Simulation summary

scalar-relativistic MP2 predicts that the Ar–La pair (neutral atoms, isolated) (pair energy minus the sum of the isolated-atom energies, lowest state found) (remark: not checked against measurements; less sure, as one determinant describes the pair poorly) has a pair interaction energy at an interatomic distance of 2.2 Å of 2.984 eV.
ωB97M-V/C-PCM//B3LYP-D4 gives the aqueous cleavage of the Si-N bond of Si(OH)2-NH in the ring Si(OH)2NH(SiH2NH)3 (a cluster model of silicon nitride) by F⁻ (plus 3 explicit H2O, etchant conc. 1 M, proceeding associatively) (remark: this method missed its lab check; ωB97M-V's Si-N barriers are far below those from measured etch rates) a ΔG‡(25 °C, largest rise from reactants or any earlier minimum) of 70.9 kJ mol⁻¹ and a log₁₀(k_TST/s⁻¹) per bond (25 °C, [etchant] = 1 M) of 0.4.
LC-ωPBE-D3(BJ)/SMD//B3LYP-D4 predicts that the aqueous cleavage of the Si-F bond of SiF3-F by H3PO4 (3 further explicit waters, etchant at 1 mol/L, an alternative to the lowest path found, associative path) (remark: this method missed its lab check) has a ΔG‡(25 °C, largest rise from reactants or any earlier minimum) of 64.9 kJ mol⁻¹.
transition-state theory on HSE06-D3(BJ)//r²SCAN+rVV10 gives the reaction O-H* + Hf(NMe2)4 → O-Hf(NMe2)3* + HNMe2 (Hf(NMe2)4 = tetrakis(dimethylamido)hafnium) at a full inhibitor layer of butanethiol (bound by BuSH + OH* → C4H9S* + H2O; 2.7 per nm²) on a-TiO2 (4.1 OH/nm²) (1.46 nm² supercell, gas pressure 10 Pa) (remark: not checked against measurements; a lower path may exist; a surface atom is drawn up, over an unknown barrier; from a constrained structure, not a true saddle; one patch of a glass that a learned potential made; the top may be a constrained point on the way into the layer; with estimated vibrations) a log10 of the first-order rate constant for reaction of the adsorbed species, in s⁻¹, at 250 °C of -0.1.
r2SCAN meta-GGA predicts that an In atom (with a share of the trapped electrons; neighbours O at 2.19, 2.23, 2.35, 2.45 and 2.55 Å; nearest metal Zn at 2.72 Å; 2.04 Å from the defect) at an O vacancy (charge 0; the missing O was bonded to 1 In, 1 Ga and 1 Zn; nearest metals Zn at 1.7 Å, In at 2.0 Å, Ga at 2.6 Å, Zn at 3.2 Å and Ga at 3.6 Å) in amorphous In-Ga-Zn oxide (In:Ga:Zn = 1:3:2) (remark: a learned potential made the glass) has a n_s(defect) − n_s(no defect) within the same atom's sphere of 0.12.
r²SCAN with HSE06 band edges predicts that a substitutional Pt dopant in diamond-cubic Ge (No. 227) (at the chemical-potential limit giving the lowest formation energy, Δμ(Pt) = -1.02 eV, Δμ(Ge) = 0 eV (elemental references)) (remark: an unsure finite-size correction; not checked against measurements) has a formation energy (charge 0, Fermi level at VBM) of 1.37 eV, a formation energy (charge -1, Fermi level at VBM) of 1.85 eV, a formation energy (charge -2, Fermi level at VBM) of 2.62 eV and a defect formation enthalpy with the Fermi energy at midgap of 1.37 eV.
optB88-vdW//rev-vdW-DF2 predicts that Co(CO)3(NO)(a) → Co(CO)3(a) + NO(a) at the Si-terminated CoSi2(111) surface (remark: the same calculation in rev-vdW-DF2 missed its lab check; the path may rise further; only an estimate, as no saddle converged) has an energy barrier for the surface reaction from the adsorbed initial state of 0.48 eV and an E_TS relative to the gas-phase reactant of -0.03 eV.
RPBE gives Ni on the Si site in PtSi (No. 62) (remark: not checked against measurements; the crystal distorts easily, so it may depend on the cell) an E_f − E_f,min for Ni sites, Pt-rich limit bounded by zero native defect formation energy of 0.59 eV, an E_f − E_f,min for Ni sites, Si-rich limit bounded by zero native defect formation energy of 1.74 eV and a ΔE_f relative to the most stable Ni site (midpoint chemical potentials) of 1.16 eV.